{"compound": "InCd2NaSe3S", "space_group": "Cm", "system": "on the lattice of NaCd2GaSe3S", "method": "DFT (r2SCAN)", "lowest zone-center optical phonon frequency (negative if imaginary) [cm^-1]": 41.57, "direction-averaged optical dielectric constant": 5.464, "long-wavelength refractive index n_∞ averaged over polarisation directions": 2.337}
{"compound": "HgNa2Se2", "space_group": "I4/mmm", "system": "-0.8% biaxial strain in the (001) plane", "method": "DFT (LDA)", "theoretical E_g [eV]": 0.87}
{"compound": "Ta2BaO6", "space_group": "P-31m", "method": "DFT (r2SCAN)", "lattice constant a [Å]": 5.351, "c [Å]": 5.681, "crystallographic density D_x [g cm⁻³]": 7.016, "nearest-neighbor distance averaged over all atoms [Å]": 2.070, "minimum first-shell distance around Ta [Å]": 1.988, "longest Ta–neighbour distance in the first coordination sphere [Å]": 1.988, "measured": "Ta2BaO6 (hexagonal, P6/mmm): density = 7.65 g/cm³ (experimental density)"}
{"compound": "YAgTe2", "space_group": "R3m", "method": "HSE06+D3(BJ)", "remark": "without LO-TO splitting", "highest-frequency Γ mode without LO–TO splitting [cm^-1]": 223}
{"compound": "RhCaP", "space_group": "P63/mmc", "method": "r2SCAN+SOC", "average DOS within approximately ±0.2 eV of the Fermi level [states/eV per atom]": 0.659}
{"compound": "ordered LaAg3Al0.5Ga1.5", "space_group": "P-6m2", "method": "DFT (PBEsol)", "formation energy from the elements [eV/atom]": -0.29}
{"compound": "Zn2Co2Ge", "space_group": "P-3m1", "method": "HSEsol", "mean atomic volume [Å³/atom]": 12.9}
{"compound": "Mo5Nb2Ta", "space_group": "I4/mmm", "method": "MS0", "mean atomic volume [Å³/atom]": 16.3}